NaCa3Ta4N8 in R-3m, +1.5% uniaxial strain along [11-20], other dimensions held / PET-OMat-S (machine-learned potential) / ΔE vs. the undeformed cell: 3.174 meV per atom / uniaxial stress (+ tensile, − compressive): 5.517 GPa
Nb₂SiSTe in #156 / r2SCAN+D3(BJ) / atomic volume: 20.7 Å^3/atom
Ga₄NP₃ in #156 / GFN1-xTB (tight binding) / atomic volume: 20.3 Å^3/atom
Mo₄AuGeC₂ in #187, uniaxial [112̄0] strain of -2.4% / HISS / average DOS within approximately ±0.2 eV of the Fermi level: 0.373 states/eV per atom / ΔE vs. the undeformed cell: 6.752 meV per atom / uniaxial stress (+ tensile, − compressive): -7.003 GPa